{"compound": "Ca2YN2", "space_group": "C2/m", "method": "HSE12s", "computed band gap [eV]": 0.00}
{"compound": "MoZrN", "space_group": "Pmn21", "method": "r2SCAN", "electron-phonon coupling constant λ": 0.577, "electrons' mean free path at 300 K [nm]": 3.584}
{"compound": "Au2ZrHf", "space_group": "P4mm", "method": "MACE-MPA-0 (machine-learned potential)", "elastic constant C44 [GPa]": 83.13, "Poisson's ratio (Hill average)": 0.329, "longitudinal speed of sound in a polycrystal [km/s]": 3.949, "transverse speed of sound in a polycrystal [km/s]": 1.995, "elastic Debye temperature [K]": 247.4}
{"compound": "NbZrCB", "space_group": "P4/mmm", "method": "WC", "density of states within about 0.2 eV of the Fermi level [states/eV per atom]": 0.237, "mean Fermi velocity [10⁵ m/s]": 4.270}
{"compound": "PdPtLa2P2", "space_group": "P-6m2", "method": "PET-OMat-S (machine-learned potential)", "shear modulus (Hill average) [GPa]": 42.00, "Young's modulus (Hill average) [GPa]": 111.4, "elastic constant C11 [GPa]": 184.8, "elastic constant C12 [GPa]": 95.15, "elastic constant C13 [GPa]": 69.75, "elastic constant C33 [GPa]": 139.3}
{"compound": "Al3BN2P2", "space_group": "P-4m2", "method": "optB88-vdW", "formation energy [eV per atom]": -0.98}
{"compound": "AgIr3Sr2", "space_group": "R-3m", "method": "HSE06", "remark": "doubtful: it includes the strain energy of another functional's geometry", "formation energy [eV per atom]": -0.13}
{"compound": "PNO2F6", "space_group": "Cmmm", "system": "at 2 GPa", "method": "HSE06+BSE", "binding energy of the lowest direct exciton [eV]": 2.919, "energy of the lowest bright exciton [eV]": 4.024, "refractive index at 589 nm with excitons": 1.476}
{"compound": "Pd6InCd2MgSi2", "space_group": "R3m", "method": "PBEsol", "volume [Å³ per atom]": 16.1}
{"compound": "La2EuO4I", "space_group": "P4/mmm", "method": "PBEsol", "net magnetic moment [μB per atom]": 0.75}
{"compound": "HgSnCs2Br6", "space_group": "R-3", "method": "r2SCAN", "formation energy [eV per atom]": -1.38}
{"compound": "Hg3MgSe4", "space_group": "I-42m", "method": "PBEsol", "elastic constant C44 [GPa]": 21.10, "Poisson's ratio (Hill average)": 0.371, "longitudinal speed of sound in a polycrystal [km/s]": 3.144, "transverse speed of sound in a polycrystal [km/s]": 1.423, "elastic Debye temperature [K]": 157.0}
{"compound": "PdNiGa", "space_group": "P4/nmm", "method": "HSE06", "density of states within about 0.2 eV of the Fermi level [states/eV per atom]": 0.343}
{"compound": "GaB2P2Sb", "space_group": "P3m1", "system": "at 10 GPa", "method": "r2SCAN", "change in volume [%]": -7.521}
{"compound": "full-Heusler Ru2VSi", "system": "at 2.5 GPa", "method": "r2SCAN", "remark": "not the ground state", "net magnetic moment [μB per atom]": 0.25}
{"compound": "Ir4EuSrGe4", "space_group": "Cmmm", "method": "PBEsol", "energy of mixing from EuIr2Ge2 and SrIr2Ge2 in the I4/mmm structure [meV/atom]": 4.201, "Poisson's ratio (Hill average)": 0.243, "longitudinal speed of sound in a polycrystal [km/s]": 4.381, "transverse speed of sound in a polycrystal [km/s]": 2.554, "elastic Debye temperature [K]": 320.6}
{"compound": "SnPdY2", "space_group": "Amm2", "method": "OFR2", "formation energy [eV per atom]": -0.84}
{"compound": "NiTi", "space_group": "P4/nmm", "method": "r²SCAN+rVV10", "computed band gap [eV]": 0.00, "experiment": "NiTi (phase not stated): band gap 0 eV (metallic, no gap)"}
{"compound": "Ba4AsSe2I", "space_group": "P2/m", "method": "HSE06", "lowest optical phonon at the zone centre (negative if imaginary) [cm⁻¹]": 48.37}
{"compound": "AlSrSi", "space_group": "I41md", "system": "at the lattice parameters of SrGaSi", "method": "rSCAN", "density of states within about 0.2 eV of the Fermi level [states/eV per atom]": 0.396}
{"compound": "ZnSr2Mg", "space_group": "Fm-3m", "method": "HISS", "computed band gap [eV]": 0.00}
{"compound": "B2CTe", "space_group": "I-42d", "method": "SevenNet-l3i5 (machine-learned potential)", "remark": "doubtful: it relaxed to a cell whose proportions differ from the given one's by over 8%", "elastic constant C44 [GPa]": 102.2, "Poisson's ratio (Hill average)": 0.340, "longitudinal speed of sound in a polycrystal [km/s]": 7.449, "transverse speed of sound in a polycrystal [km/s]": 3.668, "elastic Debye temperature [K]": 537.3}
{"compound": "KNaS", "space_group": "P4/nmm", "method": "PBEsol", "remark": "without LO-TO splitting", "highest zone-center phonon frequency [cm⁻¹]": 253}
{"compound": "Al2TlMn", "space_group": "I4/mmm", "method": "LDA", "remark": "not the ground state", "net magnetic moment [μB per atom]": 0.69}